We ran r²SCAN on an O atom (bonded to 1 In, 1 Ga and 1 Zn; 2.72 Å from the defect) at an O vacancy (charge +2; the missing O was bonded to 2 In, 1 Ga and 1 Zn; nearest metals Zn at 2.5 Å, In at 2.5 Å, Ga at 2.7 Å, In at 2.8 Å and Zn at 3.1 Å) in amorphous InGaZnO4 (remark: such values missed their lab check; a learned potential made the glass) and found that its ¹⁷O quadrupolar coupling constant C_Q is 4.92 MHz and its EFG asymmetry parameter η is 0.20.